Within r2SCAN+D3(BJ), rhombohedral ordered Hf0.75Ti0.25Se2 [R-3m] (at 4.5 gigapascals) is found to have an average DOS within approximately ±0.4 eV of the Fermi level of 0.130 states/eV per atom.

orthorhombic ordered Hf0.5Ti0.5Si2 [F222] (-2.4% biaxial strain parallel to (001)) was studied in GGA-PBEsol (remark: doubtful), where its strain energy equals 20.23 meV/atom.

Within r2SCAN meta-GGA, tetragonal LaCuSb2O7Cl [P4/mmm] (at 3 gigapascals) is found to have a magnetization M of 0.09 μ_B/atom.

tetragonal CaLaCo4As4 [P4/mmm] was studied in GGA-PBEsol, where its ΔEf equals -0.72 eV atom⁻¹.